formula & space group & case & functional & calculated minimum direct energy gap [eV] \\
\hline
Ba3BSbO3 & P63/mmc & on the lattice of Sr3BSbO3 & mBJ & 2.389 \\
monoclinic ordered Hf$_{0.25}$Ti$_{0.75}$O$_{2}$ & P2/m & - & DD-PBE0 & 3.489 \\